Calculated properties

Formula & Case & Theory & Remark & Result \\
\hline
gas-phase reaction TiF(OMe)3 → TiF(OMe)2 + OMe & - & a collision-limit estimate on CCSD(T)//PBE0-D3(BJ) & not checked against measurements & log10 of an upper bound on the high-pressure rate constant in s⁻¹ at 200 °C -25.2; log10 of an upper bound on the high-pressure rate constant in s⁻¹ at 300 °C -17.4; log10 of an upper bound on the high-pressure rate constant in s⁻¹ at 400 °C -11.9 \\
gas-phase reaction WMeF5 → WF5 + Me & - & a collision-limit estimate on CCSD(T)//PBE0-D3(BJ) & not checked against measurements & log10 of an upper bound on the high-pressure rate constant in s⁻¹ at 200 °C -2.8; log10 of an upper bound on the high-pressure rate constant in s⁻¹ at 300 °C 0.9 \\
gas-phase reaction CuCp(PF3) → CuCp + PF3 & - & a collision-limit estimate on ωB97M(2)//PBE0-D3(BJ) & not checked against measurements & log10 of an upper bound on the high-pressure rate constant in s⁻¹ at 200 °C -4.9; log10 of an upper bound on the high-pressure rate constant in s⁻¹ at 300 °C -0.8; log10 of an upper bound on the high-pressure rate constant in s⁻¹ at 400 °C 2.1 \\
gas-phase reaction Rh(OAc)3 → Rh(OAc)2 + OAc & - & a collision-limit estimate on CCSD(T)//PBE0-D3(BJ) & not checked against measurements; the program warned about an electronic state & log10 of an upper bound on the high-pressure rate constant in s⁻¹ at 200 °C -14.1; log10 of an upper bound on the high-pressure rate constant in s⁻¹ at 300 °C -8.1; log10 of an upper bound on the high-pressure rate constant in s⁻¹ at 400 °C -3.9 \\
the gas-phase reaction WOF4(PH3) → WOF4 + PH3 & - & a collision-limit estimate on ωB97M(2)//PBE0-D3(BJ) & not checked against measurements & log10 of an upper bound on the high-pressure rate constant in s⁻¹ at 200 °C 11.6; log10 of an upper bound on the high-pressure rate constant in s⁻¹ at 300 °C 12.5; log10 of an upper bound on the high-pressure rate constant in s⁻¹ at 400 °C 13.1 \\
gas-phase reaction ZrCl3(NH2) → ZrCl3 + NH2 & - & a collision-limit estimate on CCSD(T)//PBE0-D3(BJ) & not checked against measurements & log10 of an upper bound on the high-pressure rate constant in s⁻¹ at 200 °C -28.1 \\
gas-phase reaction Pt(CO)3(PH3) → Pt(CO)2(PH3) + CO & - & a collision-limit estimate on PBE0-D3(BJ) & not checked against measurements & log10 of an upper bound on the high-pressure rate constant in s⁻¹ at 200 °C 10.2; log10 of an upper bound on the high-pressure rate constant in s⁻¹ at 300 °C 11.6; log10 of an upper bound on the high-pressure rate constant in s⁻¹ at 400 °C 12.6 \\
gas-phase reaction Cu(acac)(PH3) → Cu(acac) + PH3 & acac: acetylacetonato & a collision-limit estimate on ωB97M(2)//PBE0-D3(BJ) & not checked against measurements & log10 of an upper bound on the high-pressure rate constant in s⁻¹ at 200 °C 0.8; log10 of an upper bound on the high-pressure rate constant in s⁻¹ at 300 °C 3.7; log10 of an upper bound on the high-pressure rate constant in s⁻¹ at 400 °C 5.7 \\
gas-phase reaction Bi(CF3)3 → Bi(CF3)2 + CF3 & - & a collision-limit estimate on ωB97M-V//PBE0-D3(BJ) & not checked against measurements & log10 of an upper bound on the high-pressure rate constant in s⁻¹ at 200 °C -2.1; log10 of an upper bound on the high-pressure rate constant in s⁻¹ at 300 °C 1.8; log10 of an upper bound on the high-pressure rate constant in s⁻¹ at 400 °C 4.5 \\
gas-phase reaction [LiMe]2 → 2 LiMe & - & a collision-limit estimate on CCSD(T)//PBE0-D3(BJ) & not checked against measurements & log10 of an upper bound on the high-pressure rate constant in s⁻¹ at 200 °C -4.7; log10 of an upper bound on the high-pressure rate constant in s⁻¹ at 300 °C -1.1; log10 of an upper bound on the high-pressure rate constant in s⁻¹ at 400 °C 1.4 \\
gas-phase reaction Ti(NCO)(OMe)3 → Ti(OMe)3 + NCO & - & a collision-limit estimate on ωB97M(2)//PBE0-D3(BJ) & not checked against measurements & log10 of an upper bound on the high-pressure rate constant in s⁻¹ at 200 °C -28.1; log10 of an upper bound on the high-pressure rate constant in s⁻¹ at 300 °C -19.8; log10 of an upper bound on the high-pressure rate constant in s⁻¹ at 400 °C -13.9 \\
the gas-phase reaction InMeF2 → InF2 + Me & - & a collision-limit estimate on ωB97M-V//PBE0-D3(BJ) & not checked against measurements & log10 of an upper bound on the high-pressure rate constant in s⁻¹ at 200 °C -12.2; log10 of an upper bound on the high-pressure rate constant in s⁻¹ at 300 °C -6.9; log10 of an upper bound on the high-pressure rate constant in s⁻¹ at 400 °C -3.3 \\
gas-phase reaction Ga(guan) → Ga + guan & guan: N,N'-diisopropyl-2-dimethylamidoguanidinato & a collision-limit estimate on CCSD(T)//PBE0-D3(BJ) & not checked against measurements; the program warned about an electronic state & log10 of an upper bound on the high-pressure rate constant in s⁻¹ at 200 °C -23.1; log10 of an upper bound on the high-pressure rate constant in s⁻¹ at 300 °C -16.0; log10 of an upper bound on the high-pressure rate constant in s⁻¹ at 400 °C -11.1 \\
the gas-phase reaction Sc(iPr)3 → Sc(iPr)2 + iPr & - & a collision-limit estimate on PBE0-D3(BJ) & not checked against measurements & log10 of an upper bound on the high-pressure rate constant in s⁻¹ at 400 °C 0.1 \\
gas-phase reaction ZrF(OMe)3 → ZrF(OMe)2 + OMe & - & a collision-limit estimate on CCSD(T)//PBE0-D3(BJ) & not checked against measurements & log10 of an upper bound on the high-pressure rate constant in s⁻¹ at 200 °C -33.6; log10 of an upper bound on the high-pressure rate constant in s⁻¹ at 300 °C -24.2; log10 of an upper bound on the high-pressure rate constant in s⁻¹ at 400 °C -17.7 \\
the gas-phase reaction AlMeCl2(C2H4) → AlMeCl2 + C2H4 & - & a collision-limit estimate on ωB97M-V//PBE0-D3(BJ) & not checked against measurements & log10 of an upper bound on the high-pressure rate constant in s⁻¹ at 200 °C 12.6 \\